formula & case & method & remark & result \\
\hline
short-circuited RuAl(110)/Hf$_{0.5}$Zr$_{0.5}$O$_{2}$(001)/RuAl(110) capacitor with a ferroelectric Pca2_1 film & 8 ML (cation planes), ordered, CsCl-type RuAl strained in-plane to the film, sharp interfaces, single domain, cubic-fluorite reference for P, 1/2 extra H per terminal cation at the top interface, P away from the top interface & LDA on r²SCAN+rVV10 geometries & the same calculation in HSE06 missed its lab check & electron barrier (interface that the polarization points away from) 1.21 eV; electron barrier (interface that the polarization points toward) 1.41 eV; hole barrier (interface that the polarization points away from) 2.78 eV; hole barrier (interface that the polarization points toward) 2.59 eV \\
VN/Al$_{0.86}$B$_{0.14}$N/VN stack in short circuit ((0001)-oriented wurtzite film, V-terminated (111) electrodes) & thickness: 8 cation planes, alloy ordering: zigzag chains of the minority cation, electrodes: B1 VN strained to the film, domain state: single & LDA on r²SCAN+rVV10 geometries & the same calculation in HSE06 missed its lab check; an interface reacted; sensitive to spin & electron barrier (interface that the polarization points away from) 1.95 eV; electron barrier (interface that the polarization points toward) 2.13 eV; hole barrier (interface that the polarization points away from) 2.57 eV; hole barrier (interface that the polarization points toward) 2.39 eV \\
ferroelectric o-phase (Pca21) Hf$_{0.5}$Zr$_{0.5}$O$_{2}$ (001) layer between two grounded Mo (110) contacts & 8 cation planes thick, ordered alloy, bcc Mo strained to fit the film, abrupt single-domain model, polarization counted from cubic fluorite, with Hf in place of all the outermost cations at its top interface, polarized toward the top interface & HSE06 band edges on the r²SCAN+rVV10 line-up & this method missed its lab check & electron barrier (interface that the polarization points away from) 1.98 eV; electron barrier (interface that the polarization points toward) 1.93 eV; hole barrier (interface that the polarization points away from) 3.79 eV; hole barrier (interface that the polarization points toward) 3.83 eV \\
wurtzite Al$_{0.75}$Y$_{0.25}$N(0001) capacitor with short-circuited Mo(110) electrodes & 8 cation planes, ordered alloy with the minority cation along zigzag chains, strained bcc Mo electrodes (film lattice), single ferroelectric domain & TASK on r²SCAN+rVV10 geometries & the same calculation in HSE06 missed its lab check; the electrode is strained by up to 5.1%; an interface reacted & electron barrier (interface that the polarization points away from) 1.53 eV; electron barrier (interface that the polarization points toward) 2.31 eV; hole barrier (interface that the polarization points away from) 2.78 eV; hole barrier (interface that the polarization points toward) 2.01 eV \\
short-circuited TiN(111)/Hf$_{0.5}$Zr$_{0.5}$O$_{2}$(001)/TiN(111) capacitor with a polar Pca2_1 film and Ti-terminated electrodes & thickness 8 cation planes, ordered alloy, rock-salt TiN strained to the film's in-plane lattice, abrupt single-domain, P relative to the cubic fluorite reference, Ta in place of the metal of the top interface's first electrode plane, P oriented toward the top interface & PBEsol with a finer k-mesh on r²SCAN+rVV10 geometries & the same calculation in HSE06 missed its lab check & electron barrier (interface that the polarization points away from) 0.78 eV; electron barrier (interface that the polarization points toward) 1.11 eV; hole barrier (interface that the polarization points away from) 3.27 eV; hole barrier (interface that the polarization points toward) 2.94 eV \\
a shorted capacitor of polar (Pca21) Hf0.5Zr0.5O2 (001) on Ti-ended TiN(111) and under Nb-ended NbN(111) & 8 cation planes thick, ordered alloy, rock-salt TiN and rock-salt NbN strained to fit the film, abrupt single-domain model, polarization counted from cubic fluorite, polarized away from the top interface & LDA on r²SCAN+rVV10 geometries & the same calculation in HSE06 missed its lab check; an electrode reconstructed; the film became distorted at an interface & electron barrier (interface that the polarization points away from) 0.80 eV; electron barrier (interface that the polarization points toward) 0.30 eV; hole barrier (interface that the polarization points away from) 3.16 eV; hole barrier (interface that the polarization points toward) 3.66 eV \\
a shorted capacitor of wurtzite ZnO (0001) between IrAl(110) electrodes & 8 cation planes thick, CsCl-type IrAl strained to fit the film, abrupt single-domain model & r²SCAN+rVV10 & the same calculation in HSE06 missed its lab check; the electrode is strained by up to 6.5%; an electrode reconstructed; a band edge is near the Fermi level in r2SCAN+rVV10, so carriers may spill into the film & electron barrier (interface that the polarization points away from) -0.55 eV; electron barrier (interface that the polarization points toward) -0.16 eV; hole barrier (interface that the polarization points away from) 1.74 eV; hole barrier (interface that the polarization points toward) 1.35 eV \\
ferroelectric o-phase (Pca21) HfO$_{2}$ (111) layer between two grounded Ru (0001) contacts & 6 cation planes thick, hcp Ru strained to fit the film, abrupt single-domain model, polarization counted from cubic fluorite, with 1/2 N added for each outermost cation at its top interface, polarized away from the top interface & PBEsol with a finer k-mesh on r²SCAN+rVV10 geometries & the same calculation in HSE06 missed its lab check & electron barrier (interface that the polarization points away from) 2.17 eV; electron barrier (interface that the polarization points toward) 2.01 eV; hole barrier (interface that the polarization points away from) 2.18 eV; hole barrier (interface that the polarization points toward) 2.35 eV \\
wurtzite Al$_{0.67}$Sc$_{0.33}$N(0001) capacitor with short-circuited Mo(110) electrodes & 8 cation planes thick, ordered alloy with zigzag chains of the rarer cation, at +2% biaxial strain, bcc Mo strained to fit the film, abrupt single-domain model & r²SCAN+rVV10 & the same calculation in HSE06 missed its lab check; the electrode is strained by up to 5.7% & electron barrier (interface that the polarization points away from) 0.77 eV; electron barrier (interface that the polarization points toward) 1.02 eV; hole barrier (interface that the polarization points away from) 2.07 eV; hole barrier (interface that the polarization points toward) 1.82 eV \\
tetragonal P4mm PbTiO$_{3}$(001) ferroelectric capacitor with Fe(001) electrodes under short-circuit boundary conditions & t$_{FE}$ = 17 cation layers, TiO$_{2}$-terminated, BCC Fe strained to the ferroelectric's lattice, sharp interfaces, single domain & RPBE on r²SCAN+rVV10 geometries & the same calculation in HSE06 missed its lab check; carriers spilled into the film in r2SCAN+rVV10, so barriers and fields reflect a pinned band edge, not the interface; electrons in the film probably pin an interface's barrier & electron barrier (interface that the polarization points away from) 0.19 eV; electron barrier (interface that the polarization points toward) -0.29 eV; hole barrier (interface that the polarization points away from) 1.56 eV; hole barrier (interface that the polarization points toward) 2.03 eV \\
shorted capacitor of wurtzite Al0.67Sc0.33N (0001) on Ti-ended TiN(111) and under W(110) & 8 cation planes thick, ordered alloy with zigzag chains of the rarer cation, rock-salt TiN and bcc W strained to fit the film, abrupt single-domain model, polarized toward the top interface & RPBE on r²SCAN+rVV10 geometries & the same calculation in HSE06 missed its lab check; the bottom electrode is strained by up to 5.6% & electron barrier (interface that the polarization points away from) 0.60 eV; electron barrier (interface that the polarization points toward) 1.35 eV; hole barrier (interface that the polarization points away from) 2.43 eV; hole barrier (interface that the polarization points toward) 1.68 eV \\
wurtzite Al$_{0.86}$B$_{0.14}$N(0001) capacitor with short-circuited Mo(111) electrodes & thickness 8 cation layers, zigzag-chain ordering of the minority cation, bcc-Mo strained to the film's in-plane lattice, single domain, abrupt interfaces & RPBE on r²SCAN+rVV10 geometries & the same calculation in HSE06 missed its lab check & electron barrier (interface that the polarization points away from) 2.79 eV; electron barrier (interface that the polarization points toward) 2.07 eV; hole barrier (interface that the polarization points away from) 1.69 eV; hole barrier (interface that the polarization points toward) 2.41 eV \\
shorted metal/ferroelectric/metal capacitor with a tetragonal PbTiO$_{3}$ (001) film (space group P4mm) between a SrO-ended SrRuO$_{3}$(001) bottom contact and an Ag(001) top contact & 17 cation layers ending in TiO$_{2}$, cubic perovskite SrRuO$_{3}$ and fcc Ag coherently strained to the film, ideal abrupt interfaces, single-domain, P ↓ spontaneously reversed from P ↑ & r²SCAN+rVV10 & the same calculation in HSE06 missed its lab check; the top electrode is strained by up to 5.0%; sensitive to the k-mesh; carriers spilled into the film in r2SCAN+rVV10, so barriers and fields reflect a pinned band edge, not the interface & electron barrier (interface that the polarization points away from) 0.89 eV; electron barrier (interface that the polarization points toward) -0.32 eV; hole barrier (interface that the polarization points away from) 1.09 eV; hole barrier (interface that the polarization points toward) 2.30 eV \\
shorted capacitor of wurtzite Al0.67Sc0.33N (0001) on Pt(111) and under Nb-ended NbN(111) & 8 cation planes thick, ordered alloy with zigzag chains of the rarer cation, fcc Pt and rock-salt NbN strained to fit the film, abrupt single-domain model, polarized away from the top interface & HSE06 band edges on the r²SCAN+rVV10 line-up & this method missed its lab check; the top electrode is strained by up to 5.0% & electron barrier (interface that the polarization points away from) 1.57 eV; electron barrier (interface that the polarization points toward) 2.59 eV; hole barrier (interface that the polarization points away from) 2.71 eV; hole barrier (interface that the polarization points toward) 1.69 eV \\
O-terminated IrO$_{2}$(100) / ZrO$_{2}$ (001) (monoclinic, space group P21/c) / O-terminated IrO$_{2}$(100) capacitor with shorted electrodes & 8 cation planes thick, clamped to the polar phase's lattice, twofold axis a along the polar phase's long axis, rutile IrO2 strained to fit the film, single domain & LDA on r²SCAN+rVV10 geometries & the same calculation in HSE06 missed its lab check; an electrode reconstructed & electron barrier (mean of both interfaces) 1.63 eV; hole barrier (mean of both interfaces) 1.96 eV \\
a shorted capacitor of polar (Pca21) Hf0.5Zr0.5O2 (111) between Ru(0001) electrodes & 6 cation planes thick, ordered alloy, hcp Ru strained to fit the film, abrupt single-domain model, polarization counted from cubic fluorite, with Ge in place of all the outermost cations at its top interface, polarized away from the top interface & r²SCAN+rVV10 & the same calculation in HSE06 missed its lab check & electron barrier (interface that the polarization points away from) 2.50 eV; electron barrier (interface that the polarization points toward) 2.05 eV; hole barrier (interface that the polarization points away from) 1.99 eV; hole barrier (interface that the polarization points toward) 2.44 eV \\
a shorted capacitor of wurtzite Zn0.67Mg0.33O (0001) between Ir-ended IrAl(001) electrodes & 8 cation planes thick, ordered alloy with zigzag chains of the rarer cation, CsCl-type IrAl strained to fit the film, abrupt single-domain model & RPBE on r²SCAN+rVV10 geometries & the same calculation in HSE06 missed its lab check; the electrode is strained by up to 6.2%; a band edge is near the Fermi level in r2SCAN+rVV10, so carriers may spill into the film & electron barrier (interface that the polarization points away from) -0.14 eV; electron barrier (interface that the polarization points toward) 0.61 eV; hole barrier (interface that the polarization points away from) 1.97 eV; hole barrier (interface that the polarization points toward) 1.22 eV \\